hexagonal NbC (niobium carbide) (P-6m2) | optB88-vdW | calculated band gap: 0.0 eV [experiment: NbC (NaCl type, Fm-3m): band gap 0 eV (a metal, no gap)]
trigonal MgGeP2 (magnesium germanium phosphide) (P3m1) | HSEsol | calculated band gap: 0.0 eV [experiment: MgGeP2 (sphalerite, F-43m): band gap 2.0 eV]